{"compound": "D022 VNi3", "system": "r2SCAN-optimized geometry", "method": "HSE", "product ρλ of resistivity and mean free path (constant mean free path, along a) [×10⁻¹⁶ Ω m²]": 11.9, "product ρλ of resistivity and mean free path (constant mean free path, along c) [×10⁻¹⁶ Ω m²]": 13.6, "product ρλ of resistivity and mean free path (constant mean free path, from the conductivity's mean over directions) [×10⁻¹⁶ Ω m²]": 12.5}
{"compound": "wurtzite GaN doped with 16.7% Y on the cation sites", "system": "(0001)-oriented film at -1% biaxial strain, single Ga40Y8N48 special quasirandom structure, monodomain", "method": "r²SCAN", "remark": "not checked against measurements", "elastic constant C11 [GPa]": 296, "elastic constant C12 [GPa]": 140, "elastic constant C13 [GPa]": 116, "elastic constant C33 [GPa]": 298, "elastic constant C44 [GPa]": 73}
{"compound": "hydroxylated hexagonal La2O3(0001), with 10.0 OH per nm²", "system": "surface O atom (bonded to 2 La, and to Hf of the adsorbate; 0.2 Å below the adsorbate-free surface's top heavy atom; one of 2 alike) beside the adsorbed product of the step O-H* + O-Hf(NMe2)3* → (O)2Hf(NMe2)2* + HNMe2 (earlier: Hf(NMe2)4 binds at O-H and loses NMe2 as HNMe2), coverage 0.83 per nm²", "method": "r2SCAN ΔSCF on r2SCAN+rVV10 geometries", "remark": "its lab check passed, but had no case like this; one of several forms of this termination; the surface is metastable, as it has a lower form; the substrate's O line converged slowly; the product may have lower forms", "initial-state part of the O 1s shift (relative to the substrate's own line) [eV]": 0.13}
{"compound": "bare β-Si3N4(0001)", "system": "surface N atom (bonded to 2 Si, and to Si of the adsorbate; 0.2 Å below the adsorbate-free surface's top heavy atom) beside reacted SiH4 (split into SiH3 (on N and Si) and H (on Si)), coverage 0.67 per nm²", "method": "r2SCAN on r2SCAN+rVV10 geometries", "remark": "the surface is metastable, as it has a lower form; other products may be lower", "Bader charge of N (ground state) [e]": -2.30, "Bader charge of N (with the core hole, counting its charge) [e]": -1.72}
{"compound": "monoclinic hafnium oxide", "space_group": "P21/c", "system": "Cu_Hf defect, lowest-energy structure taken separately for each charge", "method": "DD-r2SCAN", "remark": "the spin is unsure; the supercell may bias an open shell's anisotropy; not checked against measurements", "lowest principal value of the elastic dipole (positive if it expands the crystal) (charge -1, Fermi level at the valence band top) [eV]": -11.1, "middle principal value of the elastic dipole (positive if it expands the crystal) (charge -1, Fermi level at the valence band top) [eV]": -2.3, "highest principal value of the elastic dipole (positive if it expands the crystal) (charge -1, Fermi level at the valence band top) [eV]": 2.0}
{"compound": "titanium adatom on free-standing single-layer 1T-PtSe2", "method": "HSE", "most stable charge with Fermi level in mid gap [e]": 0.00, "highest stable charge [e]": 1, "lowest stable charge [e]": -1}
{"compound": "gas-phase reaction NI3 → NI2 + I", "method": "a collision-limit estimate on r2SCAN-D4//PBE0-D3(BJ)", "remark": "not checked against measurements", "log10 of an upper bound on the high-pressure rate constant in s⁻¹ (200 °C)": 8.7, "log10 of an upper bound on the high-pressure rate constant in s⁻¹ (300 °C)": 10.1, "log10 of an upper bound on the high-pressure rate constant in s⁻¹ (400 °C)": 11.1}
{"compound": "single Pd atom on free-standing monolayer 1H-MoSe2 with one Se of the top layer substituted by O", "method": "rev-vdW-DF2 on r2SCAN+rVV10 geometries", "remark": "not checked against measurements", "barrier to pass through the sheet from where it lands (from above) [eV]": 2.94, "barrier to pass through the sheet from where it lands (from below) [eV]": 3.17}
{"compound": "dissociation of adsorbed CH3CHO into CH3CO* and H* on Si-terminated CoSi2(111)", "method": "rev-vdW-DF2", "remark": "this method missed its lab check", "activation barrier from the adsorbed reactant [eV]": 0.66, "energy of the transition state relative to the gas-phase reactant [eV]": -0.40}
{"compound": "the reaction Mo(PF3)6(g) + 18 CH3CH2OH(g) → Mo(s) + 18 CH3CHO(g) + 6 PH3(g) + 18 HF(g)", "method": "rev-vdW-DF2", "remark": "this method missed its lab check, putting depositions too far uphill", "electronic reaction energy [eV]": 27.33, "reaction free energy with each gas at 1 bar (200 °C) [eV]": 6.59, "reaction free energy with each gas at 1 bar (300 °C) [eV]": 3.03, "reaction free energy with each gas at 1 bar (400 °C) [eV]": -0.54}
{"compound": "polar orthorhombic (Pca21) ZrO2 with La on 12.5% of the cation sites and Ta on 12.5% of the cation sites", "system": "stress-free, one quasi-random Zr24La4Ta4O64 cell, uniform polarization reversal through the tetragonal structure", "method": "r²SCAN", "remark": "not checked against measurements; the polar phase is strongly distorted", "switching barrier [meV per formula unit]": 23.1, "energy of the reversed state relative to the start, with the dopants left in place [meV per formula unit]": 3.8, "spontaneous polarization (half the charge switched along c) [μC/cm²]": 33.4}
{"compound": "substitutional Te on the S site in freestanding 1T-HfS2 monolayer", "method": "r2SCAN+rVV10 + SOC", "remark": "such values missed their lab check", "transition level above valence band (+2/0) [eV]": -0.27, "transition level below conduction band (+2/0) [eV]": 1.83, "transition level relative to the vacuum level (+2/0) [eV]": -6.91}
{"compound": "diffusion of the Al vacancy along the Σ7 (321)[-111] symmetric tilt grain boundary in CsCl-type RuAl", "method": "GGA-PBEsol", "remark": "not checked against measurements", "migration barrier (along [-111]) [eV]": 2.75, "migration barrier (along [1-45]) [eV]": 2.97}
{"compound": "InGaZnO4 (amorphous, low density, 4.75 g/cm³)", "system": "O atom (bonded to 2 Ga and 1 Zn; 3.54 Å from the defect) at interstitial H (charge -1; as a hydroxyl; nearest metals Zn at 2.5 Å, In at 2.8 Å, Ga at 2.9 Å, In at 2.9 Å and Ga at 3.5 Å)", "method": "r²SCAN", "remark": "not checked against measurements; a learned potential made the glass; it may ionize in a larger cell; metals trap two of the electrons, and in HSE06 such forms are almost never as stable as charge +1; includes a lasting rearrangement of the glass; without the cell's charged background, about 0.2 eV higher per unit of positive charge; with the core hole its sign may differ", "initial-state O 1s binding-energy shift (relative to its element's mean in the defect-free film) [eV]": 0.35, "initial-state O 1s binding-energy shift (relative to the same atom without the defect) [eV]": 0.03}
{"compound": "Si-doped t-ZrO2 (P42/nmc, 6.25% Si on cation sites)", "system": "zero pressure, one Zr30Si2O64 SQS", "method": "r²SCAN", "remark": "not checked against measurements; the tetragonal cell is distorted, and is tetragonal only on average", "mean optical permittivity": 4.95}
{"compound": "O vacancy with added 2 H near the interface of amorphous Al2O3 on β-Ga2O3(-201)", "system": "1.1 Å from interface 1 on the amorphous Al2O3 side", "method": "r²SCAN", "remark": "one site in one model; a lower structure may be missing; includes a wider rearrangement of the stack; not checked against measurements", "passivation reaction energy (negative if exothermic) exchanging atoms with H2 molecules (Fermi level at mid-gap of β-Ga2O3) [eV]": -0.60}
{"compound": "SiO2 on (110)-oriented Si", "system": "Si atom (bonded to 4 Si at 2.36 to 2.64 Å; 2.1 Å from the defect's centre; 6.9 Å into the Si from the interface) at a Si vacancy (charge -2; 6.7 Å into the Si from the interface) in a stack", "method": "HSE", "remark": "one small model of the interface", "intrinsic-atomic-orbital (IAO) charge of Si (ground state) [e]": -0.11}
{"compound": "the gas-phase reaction InF2Cl → InFCl + F", "method": "r2SCAN-D4//PBE0-D3(BJ)", "remark": "not checked against measurements", "bond dissociation enthalpy at 298 K [kJ/mol]": 425.6}
{"compound": "3:1:2 amorphous In-Al-Zn oxide (In:Al:Zn atomic ratio)", "method": "r²SCAN", "remark": "a learned potential made the glass; not checked against measurements", "share of Zn atoms with coordination number 4 [%]": 82, "share of Zn atoms with coordination number 5 [%]": 18}
{"compound": "the gas-phase reaction ZrFCl3 → ZrFCl2 + Cl", "method": "a collision-limit estimate on PBE0-D3(BJ)", "remark": "not checked against measurements", "log10 of an upper bound on the high-pressure rate constant in s⁻¹ (200 °C)": -35.5, "log10 of an upper bound on the high-pressure rate constant in s⁻¹ (300 °C)": -26.3, "log10 of an upper bound on the high-pressure rate constant in s⁻¹ (400 °C)": -19.9}
{"compound": "2H-MoS2", "space_group": "P63/mmc", "system": "interstitial F", "method": "HSE", "remark": "a lower state may be missing; this method missed its lab check", "transition level above valence band (+1/-1) [eV]": 0.25, "transition level below conduction band (+1/-1) [eV]": 1.20}
{"compound": "5-coordinate surface site on α-AlF3(01-12)", "system": "ligand transfer F* + GeCl4 → Cl* + GeFCl3, which hands Cl to a top Al atom (originally bonded to 5 F), 1.92 nm² supercell", "method": "r2SCAN+rVV10", "remark": "not checked against measurements", "adsorption energy before reaction (negative if bound) [eV]": -0.73, "reaction energy (from the separated reactants to the adsorbed products, before desorption) [eV]": -0.37}
{"compound": "methylated amorphous SiO2 (a model of SiOCH), with 2.8 Si-CH3 and 1.4 OH per nm²", "system": "reaction O-H* + Ru(tmm)(CO)3 → O-Ru(CO)3(tmm·H)* (Ru(tmm)(CO)3 = tricarbonyl(trimethylenemethane)ruthenium) at a full inhibitor layer of butylphosphonic acid (bound by BuPO3H2 + OH* → PC4H10O3* + H2O; 0.7 per nm²), 1.45 nm² cell", "method": "rev-vdW-DF2//r2SCAN+rVV10", "remark": "not checked against measurements; one patch of a glass that a learned potential made; the slab may have a lower form", "transition-state energy (relative to the separated reactants) [eV]": 0.93, "activation barrier (from the adsorbed state) [eV]": 1.44, "shift of the transition-state energy by the inhibitor (inhibited less uninhibited surface, each at its best site) [eV]": 0.46, "reaction energy (from the separated reactants to the adsorbed products) [eV]": -0.02}
{"compound": "MoOCl3* decomposition to MoCl3* + O* over Mo/N-terminated β-Mo2N(001)", "method": "harmonic transition-state theory on RPBE//rev-vdW-DF2", "remark": "it probably has a faster way to split", "log10 of the forward rate constant in s⁻¹ (200 °C)": -3.1, "log10 of the forward rate constant in s⁻¹ (300 °C)": -0.1, "log10 of the forward rate constant in s⁻¹ (400 °C)": 2.0, "log10 of the backward rate constant in s⁻¹ (300 °C, per site at unit coverages)": 8.0, "log10 of the reaction probability per collision from the gas (300 °C)": 0.0}
{"compound": "bare GaN(10-10)", "system": "C atom (in C2H5S; bonded to 2 H, C and S) of reacted EtSH (split into C2H5S (on Ga) and H (on N)), coverage 1.01 per nm²", "method": "HSE06 ΔSCF on r2SCAN+rVV10 geometries", "remark": "its lab check passed, but had no case like this; other products may be lower", "core-level C 1s binding energy (from the vacuum level of the adsorbate-free surface, calibrated to one measured line) [eV]": 289.76}
{"compound": "pair of neutral Be and Rh atoms in vacuum", "system": "ΔE = E_pair − ΣE_atom, lowest electronic state identified", "method": "scalar-relativistic CCSD(T)", "remark": "not checked against measurements", "interaction energy (0.125 Å apart) [eV]": 8312.4, "interaction energy (0.15 Å apart) [eV]": 6015.9, "interaction energy (0.2 Å apart) [eV]": 3539.2, "interaction energy (0.25 Å apart) [eV]": 2291.0, "interaction energy (0.3 Å apart) [eV]": 1531.4, "interaction energy (0.35 Å apart) [eV]": 1044.7}
{"compound": "amorphous silicon oxycarbide with 9% C and no H (modelled as Si42C10O64)", "system": "one Kr atom, at one cell's bottleneck, in a ring of 10 Si, 1 C and 9 O atoms, centred 2.31 Å from the nearest atom of the undisturbed glass, closest contact Kr to O 2.62 Å, at the transition state", "method": "r2SCAN+rVV10", "remark": "the glass is a bond-switching model", "Bader charge of Kr [e]": 0.04, "largest displacement of an atom of the glass [Å]": 0.39, "strain energy of the glass [eV]": 0.55}
{"compound": "wurtzite AlN doped with 33.3% La on the cation sites", "system": "(0001)-oriented film at +1% biaxial strain, single Al32La16N48 special quasirandom structure, monodomain", "method": "r²SCAN", "remark": "the same calculation in r2SCAN+rVV10 missed its lab check", "piezoelectric constant d33,f of a clamped film (along its normal) [pm/V]": 5.17}
{"compound": "polar orthorhombic (Pca21) Hf0.5Zr0.5O2 with Zn on 3.12% of the cation sites and compensating vacancies on 1.56% of the O sites", "system": "(001) film at +2% biaxial strain, one quasi-random Zr16Hf15ZnO63 cell, single domain, axis 1 the long one and 3 along the polarization as counted from fluorite", "method": "LDA", "remark": "not checked against measurements", "piezoelectric constant e33 [C/m²]": -1.98, "piezoelectric constant e31 [C/m²]": -2.10, "piezoelectric constant e32 [C/m²]": -1.71, "piezoelectric constant e15 [C/m²]": -0.37, "piezoelectric constant e24 [C/m²]": 0.57}
{"compound": "tetragonal (P42/nmc) HfO2 with Cr on 18.8% of the cation sites and compensating vacancies on 4.69% of the O sites", "system": "stress-free, one quasi-random Hf26Cr6O61 cell", "method": "HSE", "remark": "not checked against measurements; the tetragonal cell is distorted, and is tetragonal only on average", "mean optical permittivity": 4.48}
{"compound": "tungsten cluster (n = 4) on a bare alpha-phase MoO3(010) substrate", "system": "lowest-energy isomer identified, without surface reaction", "method": "r2SCAN+rVV10", "remark": "this method missed its lab check; an atom lies within the surface; a larger cell may hold a lower, longer shape; rests on an intact structure that is metastable against reacting with the surface", "binding energy per atom against isolated adatoms (positive if bound) [eV]": -0.27, "energy per atom relative to the bulk metal [eV]": 1.47, "binding energy per atom against free atoms (positive if bound) [eV]": 6.88, "energy to split into adsorbed clusters of 2 and 2 atoms [eV]": 0.08}
{"compound": "the reaction CHC* → CH* + C* on Ni-terminated δ-Ni2Si(100) (axes b < a < c)", "method": "harmonic transition-state theory on RPBE//rev-vdW-DF2", "log10 of the forward rate constant in s⁻¹ (200 °C)": -8.4, "log10 of the forward rate constant in s⁻¹ (300 °C)": -4.8, "log10 of the forward rate constant in s⁻¹ (400 °C)": -2.2, "log10 of the backward rate constant in s⁻¹ (300 °C, per site at unit coverages)": 4.9}